Calculated properties

According to PET-MAD-S 1.6 (machine-learned potential), MgZnSeS in P1 has an E$_{f}$ of -1.17 eV atom⁻¹. At the GGA-PBEsol level, LaNiO$_{3}$ in Imma shows an E$_{f}$ of -2.25 eV atom⁻¹. According to MS0, Ga3P2As in Imm2 has an E$_{f}$ of -0.41 eV atom⁻¹. According to AM05, KTlPb$_{2}$Cl$_{6}$ in R3 has an E$_{f}$ of -1.25 eV atom⁻¹. According to optB88-vdW, SrRh2Sb2 in P3221 has an E$_{f}$ of -0.53 eV atom⁻¹. According to GGA-PBEsol, K$_{2}$CsOI in P4/mmm has an E$_{f}$ of -1.31 eV atom⁻¹. According to PET-MAD-S 1.6 (machine-learned potential), Ga4AlP3NSb in Cm has an E$_{f}$ of -0.38 eV atom⁻¹. At the r2SCAN+rVV10 level, HfZrSe3Te in P3m1 shows an E$_{f}$ of -1.42 eV atom⁻¹.